First-principles data

According to r2SCAN meta-GGA, GaNO₂Zn₂ [Cmc2₁] has a softest optical mode frequency at q = 0 (negative if unstable) of 106.4 1/cm, a lattice thermal conductivity (κ_xx + κ_yy + κ_zz)/3 at 300 K of 36.15 W/m-K and a lattice thermal conductivity (κ_xx + κ_yy + κ_zz)/3 at 300 K with one isotope per element of 38.29 W/m-K. At the DFT-LDA level, F₂INa₃ [P-3m1] shows a softest optical mode frequency at q = 0 (negative if unstable) of 76.53 1/cm. According to r2SCAN meta-GGA, Zn2Sn2S3Se [R3m] (remark: doubtful: it relaxed to a cell whose proportions differ from the given one's by over 8%) has a softest optical mode frequency at q = 0 (negative if unstable) of 13.99 1/cm, a ⟨ε_∞⟩ of 6.252 and a n_avg (long-wavelength limit, mean over directions) of 2.500. At the HSE06 hybrid DFT level, AsCd₂Ge₂P₃ [C2] shows a softest optical mode frequency at q = 0 (negative if unstable) of 61.48 1/cm. At the DFT (PBEsol) level, Cu₂GaS₄Tl [I-42m] shows a softest optical mode frequency at q = 0 (negative if unstable) of 60.03 1/cm. At the r2SCAN meta-GGA level, CdZn3S4 [Amm2] (on the lattice of MgZn3S4) shows a softest optical mode frequency at q = 0 (negative if unstable) of 47.41 1/cm, a ⟨ε_∞⟩ of 5.473 and a n_avg (long-wavelength limit, mean over directions) of 2.340. According to optB86b-vdW, RhPtGe [F-43m] has a softest optical mode frequency at q = 0 (negative if unstable) of 182.2 1/cm. At the r2SCAN meta-GGA level, Al₃In₃P₂Sb₄ [P3m1] shows a softest optical mode frequency at q = 0 (negative if unstable) of 27.63 1/cm. At the DFT (PBEsol) level, La₂NiSb [Amm2] shows a softest optical mode frequency at q = 0 (negative if unstable) of 53.84 1/cm. According to DFT (PBEsol), As₂BiCd₂SbSn₂ [C2] (+2.4% strain applied along the [100] axis) has a softest optical mode frequency at q = 0 (negative if unstable) of 30.79 1/cm. At the DFT (PBEsol) level, CaIn₂O₆Sn [R3] (pressure: 3 GPa) shows a softest optical mode frequency at q = 0 (negative if unstable) of 132.6 1/cm. According to DFT-LDA, InKO₂ [P6₃/mmc] has a softest optical mode frequency at q = 0 (negative if unstable) of 59.96 1/cm.